Formula & Space group & Theory & Remark & Net moment [μB/atom] & lab value \\
\hline
Y$_{5}$Ru$_{2}$Bi & I4/mcm & r²SCAN & - & 0.00 & - \\
TlMgGa$_{4}$O$_{8}$ & F-43m & r²SCAN & - & 0.00 & - \\
NiPtPb2 & P-3m1 & r²SCAN & - & 0.00 & - \\
Se$_{6}$S$_{2}$ & P2$_{1}$/c & r²SCAN & - & 0.00 & - \\
TaCu$_{3}$ & P4/mmm & r²SCAN & - & 0.00 & - \\
CaZr$_{2}$N$_{3}$ & P-3m1 & r²SCAN & - & 0.00 & - \\
AcRh3O6 & C2/m & r²SCAN & - & 0.00 & - \\
Ag2CdSiTe4 & I-42m & HSE06+D3 & - & 0.00 & - \\
KMgHF$_{2}$ & P-3m1 & r2SCAN+rVV10 & - & 0.00 & - \\
Ba3Si6O6(CN2)3N4 & P3 & PBE0 & - & 0.00 & - \\
LiN & Pnma & r²SCAN & - & 0.00 & - \\
Sr$_{2}$CaAlO$_{4}$F & Fmmm & r²SCAN & - & 0.00 & - \\
Ta$_{10}$Sb$_{5}$As$_{2}$Te & Pm & rev-vdW-DF2 & - & 0.00 & - \\
KMoO$_{3}$ & Pm-3m & r²SCAN & - & 0.03 & - \\
awaruite (FeNi$_{3}$) & - & r²SCAN & - & 1.33 & saturation moment per atom = 1.22 μB (single crystal, 300 K, atomically ordered, volume magnetization) \\
SOF$_{2}$ & P2$_{1}$/c & HSE06+D3 & - & 0.00 & - \\
CaZn$_{9}$Al$_{2}$ & I4$_{1}$/amd & r²SCAN & - & 0.00 & - \\
Cu5AgBe3Al & P4mm & r²SCAN & - & 0.00 & - \\
Tc$_{8}$BC & P-6m2 & GGA-PBEsol & - & 0.00 & - \\
SrLaVO$_{5}$ & P2$_{1}$/c & r²SCAN & - & 0.00 & - \\
KTlTa$_{2}$O$_{6}$ & Fm-3m & r²SCAN & - & 0.00 & - \\
WO$_{3}$ & P6$_{3}$/mcm & r²SCAN & - & 0.00 & - \\
CoTaN$_{2}$ & R-3m & r²SCAN & the magnetic order is undecided & 0.00 & - \\
Mo$_{19}$S$_{32}$ & R3m & r2SCAN+rVV10 & the magnetic order is undecided & 0.00 & - \\